First-principles data

[ωB97M-V//ωB97X-D3(BJ)] gaseous MoCl4(NCMe)⁻, quartet, anion of: (acetonitrile)tetrachloromolybdenum: Eel(doublet) − Eel(quartet) = 0.41 eV
[PBE0-D3(BJ)//ωB97X-D3(BJ)] gaseous Fe(CO)3(py)⁺, quartet, cation of: tricarbonyl(pyridine)iron (remark: a ground state's spin is unsure): Eel(doublet) − Eel(quartet) = 0.02 eV
[r2SCAN-D4//ωB97X-D3(BJ)] gaseous Ni(OH)(iPr-amd)⁺, quartet, cation of: (N,N'-diisopropylacetamidinato)(hydroxo)nickel (remark: the doublet is spin-contaminated, so the true gap may differ much; a ground state's spin is unsure): Eel(doublet) − Eel(quartet) = 0.15 eV
[ωB97M-V//ωB97X-D3(BJ)] gaseous Cr(CO)4(OH2)⁺, quartet, cation of: aquatetracarbonylchromium (remark: a ground state's spin is unsure): Eel(doublet) − Eel(quartet) = 0.15 eV, Eel(S = 5/2) − Eel(S = 3/2) = 0.38 eV
[B2GP-PLYP-D3(BJ)//ωB97X-D3(BJ)] gaseous Cr(CO)4(NMe3)⁺, quartet, cation of: tetracarbonyl(trimethylamine)chromium (remark: a ground state's spin is unsure; spin-contaminated): Eel(doublet) − Eel(quartet) = -0.44 eV